Crystal  Symmetry  Case  Method  Remark  Result
a-InGaZnO (In:Ga:Zn = 3:2:1) with one O atom replaced by N  -  O site originally coordinated by two Ga at 1.88 and 1.89 Å and two In at 2.25 and 2.29 Å  HISS  a learned potential made the glass; not checked against measurements, and a related check on crystals missed; a single hole may be bound too weakly; one site in one model  U_eff -0.16 eV
single Ta adatom on θ-TaN(0001), with a full layer of NH in the places of the next N  -  reactive adsorption included  DFT (PBEsol)  the same calculation in r2SCAN+rVV10 missed its lab check; it reacts with the surface, and a lower structure may well be missing; an idealized termination  E_b = E_slab + E_atom − E_slab+atom 8.95 eV
TiSi₂  Fddd  structure type C54, axis convention c > a > b, tensile axis [101], other σ_ij = 0  r2SCAN meta-GGA  -  transverse strain ε_[010] under an applied tensile strain of 15% -2.0 %; transverse strain ε_[010] under an applied tensile strain of 15.7% -2.2 %; transverse strain ε_[010] under an applied tensile strain of 16.2% -2.4 %; transverse strain ε_[010] under an applied tensile strain of 16.9% -2.6 %; transverse strain ε_[010] under an applied tensile strain of 17.5% -2.9 %
one Au atom on free-standing pristine monolayer h-BN  -  -  r²SCAN+rVV10  this method missed its lab check  −ΔE_ads at the most stable site, relative to the free atom 0.54 eV; transition-state energy for penetration relative to the free atom 7.59 eV; energy at the most stable site relative to bulk Au 3.27 eV; E_f of the penetration transition state (μ_Au = bulk Au) 11.41 eV
bare m-ZrO₂(1̄11) surface  -  C atom (bonded to 3 H and N; one of 2 alike) of intact adsorbed SiMe3(NMe2), θ = 0.75 nm⁻²  r²SCAN+rVV10  -  shortest C–H bond length 1.09 angstrom; longest C–H bond 1.10 angstrom; C-N bond distance 1.49 angstrom; vertical distance above the highest heavy atom of the adsorbate-free surface 2.3 angstrom
NiAs-type PtBi  -  r2SCAN-relaxed structure  r²SCAN + spin-orbit coupling + Boltzmann transport with a constant relaxation time  the same calculation in r2SCAN missed its lab check on Hall coefficients for a constant mean free path  ordinary low-field Hall coefficient R_H for B ∥ a at 295 K (negative for electrons) -0.752 ×10⁻¹⁰ m³/C; ordinary Hall coefficient R_0 in the low-field limit (T = 295 K, H ∥ c, negative for electrons) -1.50 ×10⁻¹⁰ m³/C; orientation-averaged normal Hall coefficient at 295 K (low field, negative for n-type conduction) -1.00 ×10⁻¹⁰ m³/C
non-crystalline Al₂O₃ with 7.2 surface OH groups per square nanometer  -  reaction O-H* + MoO2Br2 → O-MoO2Br* + HBr at a full inhibitor layer of acetic acid (bound by AcOH + OH* → C2H3O2* + H2O; 5.4 per nm²), lateral cell area 1.11 nm², under 10 Pa of gas  transition-state theory on rev-vdW-DF2//r²SCAN+rVV10  not checked against measurements; one patch of a glass that a learned potential made; the reference layer relaxed to a lower form; the slab has a lower form; with estimated vibrations  activation energy for reaction out of the adsorbed state from the Arrhenius equation at 400 °C 1.79 eV; log10 of the forward rate constant from the adsorbed state (s⁻¹) at 400 °C -0.2; log10 of the fraction of impinging molecules that react at 400 °C -12.5
Ga/Ta co-doped tetragonal ZrO₂ (P42/nmc) with 12.5% Ga and 12.5% Ta on the cation sites  -  stress-free, Zr₂₄Ga₄Ta₄O₆₄ SQS supercell, one configuration  HSE06 hybrid DFT  not checked against measurements; the tetragonal cell is distorted, and is tetragonal only on average  smallest pseudocubic lattice constant 5.031 angstrom; b_pc (a_pc ≤ b_pc ≤ c_pc) 5.038 angstrom; long-axis lattice parameter of the pseudocubic cell 5.307 angstrom
non-crystalline In–Ga–Zn oxide with [In]:[Ga]:[Zn] = 1:1:2  -  O atom (bonded to 2 In and 1 Zn; 2.93 Å from the defect) at interstitial H (charge -1; as a hydroxyl; nearest metals Ga at 2.3 Å, Zn at 2.4 Å, Zn at 2.5 Å, Zn at 2.5 Å and In at 3.1 Å)  r2SCAN meta-GGA  such values missed their lab check; a learned potential made the glass; it may ionize in a larger cell; metals trap two of the electrons, and in HSE06 such forms are almost never as stable as charge +1  ¹⁷O quadrupolar coupling constant C_Q 5.76 MHz; asymmetry η_Q of the quadrupole coupling tensor 0.31
NH₂- and H-passivated Si(100)-(2×1) with one of each on every dimer and the NH₂ groups lined up on a single side of the row  -  reaction C4H9S* → C4H8 + SH* at a full inhibitor layer of butanethiol (bound by BuSH + NH2* → C4H9S* + NH3; 3.4 per nm²), surface cell area 1.18 nm²  optB88-vdW//r²SCAN+rVV10  r2SCAN+rVV10 missed its lab check on layers' densities and losses  barrier height 2.39 eV; reaction energy to the adsorbed products 0.71 eV; ΔE_rxn to the separated products 1.34 eV; ΔE_des (gaseous product) 0.63 eV
freestanding (011)-oriented HfO₂ thin film 8 cation layers thick, cut from the ferroelectric orthorhombic Pca2_1 phase  -  polar along c, each face carrying 3 H₂O per 37 Å² cell, with 1 H⁺ fewer on the positive face and 1 more on the negative face  r²SCAN+rVV10  the same calculation in HSE06 missed its lab check; some molecules are loosely bound and turn easily; sensitive to the arrangement of H; the k-mesh can miss a band edge  bulk-based ionization potential (IP) of the positive polar face 6.55 eV; ionisation energy from the bulk band edge (polarisation's negative face) 6.63 eV
adsorbate-free Al(111)  -  P atom (bonded to 3 H, and to Al of the surface) of intact adsorbed PH3, θ = 0.91 nm⁻²  PBEsol ΔSCF on r²SCAN+rVV10 geometries  its lab check passed, but had no case like this  P 2p3/2 BE (vs. E_F, one-point calibration to experiment) 131.27 eV
amorphous SiO2 with 4.1 OH per nm²  -  triethylaluminium adsorbed on a full inhibitor layer of (dimethylamino)trimethylsilane (bound by SiMe3(NMe2) + H* → SiC3H9* + C2H7N; 2.8 per nm²), less one molecule per cell,, 1.45 nm² cell  transition-state theory on HSE06-D3(BJ)//r²SCAN+rVV10  not checked against measurements; one patch of a glass that a learned potential made; the slab has a lower form; with estimated vibrations  k_B T² d ln k_des/dT for molecular desorption at 250 °C 1.02 eV; log10 of the molecular desorption rate constant in s⁻¹ at 150 °C 7.3; log10 of the molecular desorption rate constant in s⁻¹ at 250 °C 9.6; log10 of the molecular desorption rate constant in s⁻¹ at 350 °C 11.2
ZnSe  -  complex of an interstitial H atom and an interstitial H atom, ground-state configuration in each charge state  HSE06 hybrid DFT  not checked against measurements  V_rel (q = 0) 6.5 Å³; minimum dE_f/dε over defect orientations for biaxial tensile strain in the (001) plane, charge state 0 -28 meV/%; upper bound over defect orientations of the formation energy change per unit tensile biaxial strain in the (001) plane, defect charge 0 -18 meV/%; strain derivative of the defect formation energy for uniaxial stress along [110] (tensile strain positive), charge state 0, minimum over defect orientations -14 meV/%; maximum ∂E_form/∂ε over orientations, uniaxial tension along [110] with lateral relaxation, charge state 0 -9 meV/%
InGaZnO₄ (amorphous, quench rate = 270 K/ps)  -  Ga atom (bonded to 5 O; 3.80 Å from the defect) at an O vacancy (charge +2; the missing O was bonded to 1 In and 2 Ga; nearest metals Ga at 2.1 Å, In at 2.2 Å, Ga at 2.4 Å, Zn at 3.0 Å and Ga at 3.0 Å)  HSE06 on r²SCAN geometries  such values missed their lab check; a learned potential made the glass; includes a lasting rearrangement of the glass  ⁷¹Ga QCC (C_Q) -20.4 MHz
gas-phase dissociative electron attachment e⁻ + GaCl(NMe2)2 → Ga(NMe2)2⁻ + Cl  -  -  ωB97M-V//ωB97X-D3(BJ)  not checked against measurements  thermodynamic energy threshold E_thr at 0 K 2.89 eV
diffusion of the Si vacancy along the coincidence interface of B20 CoSi(001) with Ru(0001)  -  CSL-type match of 5:15 surface cells, in-plane rotation 11.6°, Ru strain 2.5% and -1.4%  RPBE  the same calculation in r2SCAN missed its lab check; an idealized interface; not relaxed in its magnetic state; the interface was relaxed in a higher electronic state  defect formation energy at the boundary minus that of the same defect in bulk CoSi -0.70 eV
second transition state in the aqueous oxidation of the Ge-Si bond of GeH2(OH)-SiH3 (a cluster model of SiGe) by HO2⁻  -  3 further explicit waters, etchant at 1 mol/L, multistep oxidation; at this point: Ge-O forms, Ge-Si breaks and O-O breaks  ωB97M-V/SMD//B3LYP-D4  -  WBI of the Ge–Si bond to the leaving group 0.56; central Ge atomic charge (IAO) 0.46 e; charge of the departing Si atom in the intrinsic atomic orbital basis 0.77 e; WBI of the forming Ge–O bond 0.15
gas-phase reaction WOI2 → WI2 + O  -  -  ωB97M-V//PBE0-D3(BJ)  not checked against measurements  enthalpy change for the reaction at 298 K 720.8 kJ/mol
gaseous InCl(OtBu)  -  name: (tert-butoxo)chloroindium  ωB97X-D3(BJ)  -  In Hirshfeld charge 0.50 e; Cl Hirshfeld charge -0.29 e; Hirshfeld charge of the tert-butoxy group -0.22 e; Hirshfeld spin population on the In atom 0.63; Hirshfeld spin population on the Cl atom 0.14; tert-butoxo ligand spin population (Hirshfeld analysis) 0.23
clean copper (111) surface  -  reaction HfI4 → HfI3* + I* at a full inhibitor layer of 3-hexyne (bound by hexyne → C6H9* + ½ H2; 2.7 per nm²), surface cell area 1.48 nm²  r²SCAN+rVV10  not checked against measurements; the inhibitors move aside, over an unknown barrier  E_TS relative to the separated reactants -1.17 eV; energy barrier with respect to the adsorbed state 0.20 eV; transition-state energy difference between the inhibited and uninhibited surfaces (inhibited − uninhibited, each at its best site) 1.46 eV; adsorbed-product state energy with respect to the isolated reactants -1.25 eV
amorphous indium-zinc oxide (1:1 In:Zn)  -  Zn atom (neighbours O at 1.97, 2.00 and 2.07 Å; H at 1.65 Å; nearest metal Zn at 2.67 Å; 1.65 Å from the defect) at interstitial H (charge -1; as H on metal; nearest metals Zn at 1.6 Å, In at 1.9 Å, Zn at 2.4 Å, Zn at 2.7 Å and In at 2.8 Å)  LAK on r²SCAN geometries  such values missed their lab check; a learned potential made the glass; usually not the lowest form at this charge  QCC C_Q for Zn-67 35.4 MHz; asymmetry η_Q of the quadrupole coupling tensor 0.38
unimolecular dissociation pathway Mo(CF₃)Cl₅⁻ → CF₃⁻ + MoCl₅ in vacuum  -  -  ωB97M-V//ωB97X-D3(BJ)  not checked against measurements; far from the other functionals  0 K dissociation energy 3.25 eV
clean RuAl(110)  -  O atom (bonded to C, and to Ru of the surface; O-C 1.18 Å, O-surface Ru 2.39 Å) of intact adsorbed W(CO)6, θ = 1.00 nm⁻²  RPBE ΔSCF on r²SCAN+rVV10 geometries  its lab check passed, but had no case like this; at best metastable, as a reacted form is lower  O 1s BE (vs. E_F, one-point calibration to experiment) 532.09 eV